Computed values

magnesium aluminate spinel, As incorporated on the O sublattice (As_{O}), with the pure elements as reservoirs by rev-vdW-DF2 with HSE06 band edges (remark: not checked against measurements) -> formation energy with Fermi level in mid gap 10.20 eV, most stable charge with Fermi level in mid gap 1 e
gaseous Sb(OMe)3, name: trimethoxoantimony by ωB97M-V//ωB97X-D3(BJ) -> O 2p share of the orbital emptied by vertical ionization 55 %, Sb 5p share of the orbital emptied by vertical ionization 16 %, Sb 5s share of the orbital emptied by vertical ionization 12 %, H 1s share of the orbital emptied by vertical ionization 8 %, C 2p share of the orbital emptied by vertical ionization 6 %, root-mean-square radius of the orbital emptied by vertical ionization 1.9 Å
hydrogen interstitial defect in amorphous In-Ga-Zn oxide of metal composition In:Ga:Zn = 3:1:2, mean over sites by DD-PBE0 (remark: a learned potential made the glass; not checked against measurements) -> lowest single-hop barrier (charge +1, the proton moves to another O) 0.70 eV
an isolated pair of neutral Lu and Ir atoms, lowest electronic state found, relative to the separate atoms by scalar-relativistic LDA (remark: not checked against measurements) -> interaction energy (0.45 Å apart) 7230.7 eV, interaction energy (0.5 Å apart) 5079.9 eV, interaction energy (0.6 Å apart) 2568.4 eV, interaction energy (0.7 Å apart) 1381.4 eV, interaction energy (0.8 Å apart) 776.7 eV, interaction energy (0.9 Å apart) 446.8 eV